Simulation summary

PBEsol gives ZnLaPt (P4/nmm) a heat of formation of -0.8 eV/atom.